Formula & Space group & System & experimental value & Method & Result \\
\hline
Mg₇Ge₉O₂₄ & R3 & spin-unpolarized & - & r2SCAN+U & density 5.04 g/cm³ \\
UHf2N4 & Cmcm & - & - & r2SCAN & density 12.25 g/cm³; energy above competing phases -10 meV/atom; cohesive energy 7.19 eV/atom \\
NbBe8Sn3Si4As16 & I-4 & - & - & r2SCAN & density 4.63 g/cm³; energy above competing phases 81 meV/atom; cohesive energy 3.69 eV/atom \\
BaNi2Sn2 & C2/m & - & - & r2SCAN & density 7.00 g/cm³; energy above competing phases 30 meV/atom; cohesive energy 3.96 eV/atom; states at Fermi level 0.53 per eV per atom \\
CO₂ & R3̄c & - & CO2 (solid, Pa-3): density 1.562 g/cm³ (194.65 K, dry ice) & r2SCAN & density 1.66 g/cm³; energy above competing phases 10 meV/atom; cohesive energy 5.79 eV/atom \\
Al₃BC₃ & P6₃cm & - & Al3BC3 (phase not stated): density 2.58 g/cm³ (ceramic) & r2SCAN & density 2.67 g/cm³; energy above competing phases -35 meV/atom; cohesive energy 5.91 eV/atom \\
Ir₃₂O & P4̄3m & spin-unpolarized & - & r2SCAN & density 21.98 g/cm³; cohesive energy 6.93 eV/atom; states at Fermi level 0.837 per eV per atom \\
PbBi8Ge5O24 & I-4 & - & - & r2SCAN & density 7.24 g/cm³; energy above competing phases 25 meV/atom; cohesive energy 4.36 eV/atom \\
Ho & P6̄m2 & spin-unpolarized & Ho (hcp, P63/mmc): density 8.795 g/cm³ & r2SCAN & density 8.57 g/cm³; states at Fermi level 1.554 per eV per atom \\
Mg₃IrO₆ & R3 & - & - & r2SCAN & density 5.74 g/cm³; energy above competing phases 24 meV/atom; cohesive energy 5.00 eV/atom \\
K₂Zn₃S₄ & Ibam & - & - & r2SCAN+rVV10 & density 3.34 g/cm³; energy above competing phases -5 meV/atom; cohesive energy 3.28 eV/atom \\
KNa₃Al₄Se₆ & C2/m & - & - & r2SCAN+rVV10 & density 3.31 g/cm³; energy above competing phases 14 meV/atom; cohesive energy 3.67 eV/atom \\
Mg₄Te₃S & I4̄2m & - & - & r2SCAN+rVV10 & density 3.51 g/cm³; energy above competing phases 37 meV/atom; cohesive energy 3.39 eV/atom \\
Pd₄Cu₅Al & P1̄ & - & - & r2SCAN & density 9.80 g/cm³; energy above competing phases 30 meV/atom; cohesive energy 4.26 eV/atom; states at Fermi level 0.26 per eV per atom \\
Mg₇InV₈O₁₆ & P1̄ & - & - & HSE06 & density 4.94 g/cm³; energy above competing phases 141 meV/atom \\
Cu₂GeTeS₂ & Cc & - & - & r2SCAN+rVV10 & density 5.26 g/cm³; energy above competing phases 22 meV/atom; cohesive energy 3.78 eV/atom \\
Ga₂SeS & P3̄m1 & - & - & r2SCAN+D4 & density 4.50 g/cm³; energy above competing phases 11 meV/atom \\
orthorhombic CuGeO₃ & - & - & density 5.1 g/cm³ (300 K) & r2SCAN+rVV10 & density 5.23 g/cm³; cohesive energy 4.75 eV/atom \\
MoRu₃ & P6̄m2 & - & - & revTPSS & density 11.94 g/cm³; states at Fermi level 0.99 per eV per atom \\
Ag₄BiZn₇In₄Te₁₆ & I4̄ & - & - & HSEsol & density 5.96 g/cm³; energy above competing phases 73 meV/atom \\
Bi₂Mo₃O₁₂ & P2₁/c & - & density 5.99 g/cm³ (α, monoclinic, pycnometry) & r2SCAN & density 6.21 g/cm³; energy above competing phases -3 meV/atom; cohesive energy 5.18 eV/atom \\
Ta₃W₅ & Im3̄m & - & - & r2SCAN & density 18.36 g/cm³; energy above competing phases 17 meV/atom; cohesive energy 8.06 eV/atom; states at Fermi level 0.45 per eV per atom \\
MnVTe3 & P21/m & - & - & r2SCAN+rVV10 & density 6.40 g/cm³; energy above competing phases 40 meV/atom; cohesive energy 3.67 eV/atom; states at Fermi level 0.37 per eV per atom \\
BaMg₃Ga & P2₁/m & - & - & r2SCAN & density 3.35 g/cm³; energy above competing phases 40 meV/atom; cohesive energy 2.20 eV/atom; states at Fermi level 0.54 per eV per atom \\